DFT results

Calculations on CaRuO5 [C2/m, monoclinic] with DFT-r2SCAN yield an energy of formation of -1.45 eV per atom.
Calculations on CoSn2Si2 (cobalt tin silicide) [P1, triclinic] (spin-unpolarized) with DFT-r2SCAN yield an energy of formation of -0.16 eV per atom.